1. amorphous Si3N4 with 4.3 F and 4.3 NH per nm², etch step (*N)SiF3 + HF(g) + HF(g) → *NH + HF(g) + SiF4(g) (HF breaking the last Si-N back bond, with a second HF as the proton's relay; once the site has reacted with 2 HF), at the Si that starts bonded to F at 1.57, F at 1.57, F at 1.58 and N at 1.68 Å, whose 1.68 Å bond breaks, 1.16 nm² cell: HSE06-D3(BJ)//r²SCAN+rVV10 (remark: its edge-sharing tetrahedra may be unusually reactive; one patch of a glass that a learned potential made; one site of one small amorphous model; the reference surface relaxed to a lower form; the surface is metastable, as it has a lower form) theoretical gap of the thin slab with its surface states (after the step, with any gaseous product gone) 5.07 eV, highest occupied level of the slab (after the step, with any gaseous product gone, relative to vacuum) -6.41 eV, lowest unoccupied level of the slab (after the step, with any gaseous product gone, relative to vacuum) -1.34 eV
2. gas-phase dissociative ionization e⁻ + EtCOMe → CH3CHC(O)CH3 + H⁺ + 2 e⁻, parent molecule: 2-butanone: PBE0-D3(BJ)//ωB97X-D3(BJ) thermochemical threshold energy at 0 K 17.29 eV